1. Co2Si (dicobalt silicide) [Fm-3m, No. 225], -1% isotropic strain within the (001) plane: HSE D(E) averaged from about 0.2 eV below to about 0.2 eV above E_F 0.210 states/eV per atom, degree of spin polarisation around E_F 39.05 %, largest on-site spin moment 1.370 μ_B